First-principles data

Formula; Symmetry; System; Theory; Displacement of surface sulfur atoms away from the middle of the slab [Å]
SrCu2GeS4; P3221, #154; (01-12)-oriented surface, terminated by S over CuS; r2SCAN; -0.02